[rigid-ion Morse (force field)] MgZnO2 (P-4m2, #115), biaxial ε∥ = -1.2%, (001) plane: energy relative to the unstrained structure = 0.806 meV per atom, ⟨σ∥⟩ (tension positive) = -0.930 GPa
[mBJ] RbSO2F (P21/m, #11) (remark: doubtful): effective mass of electrons = 1.91 m₀
[GGA-PBE] TaNbC2 (P-6m2, #187), ordered P-6m2 structure with 33% unlike-atom pairs (remark: doubtful): mean density of states in a window of roughly ±0.4 eV centred on EF = 0.449 states/eV per atom
[r2SCAN meta-GGA] ErNi4Ag (F-43m, #216) (remark: doubtful): magnetic moment = 0.74 μB per atom
[PET-OMAD-S (machine-learned potential)] ScInO3 (R3c, #161): lowest zone-center optical phonon frequency (negative if imaginary) = 137.6 cm-1
[PBEsol+D3(BJ)] CaCd2As2 (P-3m1, #164), biaxial ε∥ = -1.5%, (0001) plane: lowest zone-center optical phonon frequency (negative if imaginary) = 71.14 cm-1
[Stillinger-Weber (force field)] CdZnSe2 (P-4m2, #115): atomic volume = 25.1 Å^3/atom
[GGA-PBEsol] cubic ReO3 (Pm-3m), +2% uniaxial strain along [001], other dimensions held: mean nearest-neighbour (NN) spacing = 1.893 Å, smallest first-neighbour distance of rhenium = 1.884 Å, distance from rhenium to the furthest atom in its first coordination sphere = 1.921 Å
[r2SCAN meta-GGA] Pb4CCl4 (I4/mmm, #139), fixed Cd4CCl4 cell (remark: doubtful): mean density of states in a window of roughly ±0.2 eV centred on EF = 0.260 states/eV per atom
[PET-MAD-S 1.6 (machine-learned potential)] LiAsSe2 (P4/mmm): heat of formation = -0.49 eV per atom
[GGA-PBEsol] MnCoNi6 (P4/mmm, #123), -3% [110] uniaxial strain: average strain perpendicular to the loading direction = 0.802 %
[DFT-LDA] tetragonal perovskite BaTiO3: D_calc = 6.309 g cm⁻³, mean nearest-neighbour (NN) spacing = 2.087 Å, lattice constant a = 3.932 Å, lattice parameter c = 3.970 Å, ⟨dNN⟩ (Ba site, 8-fold coordination) = 2.770 Å; vs lab value: density 6.02 g/cm³ (perovskite), a = 3.99 Å
[GLLB-SC] SiWO5 (Pm, #6), biaxial ε∥ = +0.5%, (001) plane: theoretical minimum direct band gap = 4.237 eV
[GGA-PBE] LuCuNI (P3m1, #156) (remark: doubtful: it includes the strain energy of another functional's geometry): heat of formation = -0.76 eV per atom
[PBE+D3(BJ)] CdI2-type SnSe2, -0.75% [1-100] uniaxial strain: energy relative to the unstrained structure = 0.406 meV per atom, uniaxial normal stress (compression negative) = -0.674 GPa
[GGA-PBE] B19 TiPd: lowest zone-center optical phonon frequency (negative if imaginary) = 75.15 cm-1
[r2SCAN meta-GGA] CaRu2P2 (I4/mmm, #139): heat of formation = -1.01 eV per atom
[GGA-PBE] NiSnTa2O8 (C2/m, #12): theoretical energy band gap = 1.31 eV
[MACE-MPA-0 (machine-learned potential)] double perovskite LiSr2ReO6 (Fm-3m, #225): atomic volume = 12.5 Å^3/atom
[GGA-PBE] W6Co16Ge6Si (Fm-3m): atomic volume = 12.2 Å^3/atom
[MACE-MPA-0 (machine-learned potential)] Ti2VC3 (I4/mmm, #139): G_VRH = 199.2 GPa, Young's modulus (Voigt–Reuss–Hill average) = 488.3 GPa, stiffness matrix element C11 = 560.2 GPa, stiffness matrix element C12 = 221.3 GPa, stiffness matrix element C13 = 125.3 GPa, stiffness matrix element C33 = 609.1 GPa
[r2SCAN meta-GGA] In2GaAlO6 (Cm), -1.2% biaxial strain in the (100) plane: effective mass of electrons = 0.26 m₀
[GGA-PBE] Sr2SeCl2 (Ibam) (remark: doubtful): harmonic mean of the directional hole effective masses = 4.610 m₀
[rSCAN] AlB2 (P6/mmm): atomic volume = 8.4 Å^3/atom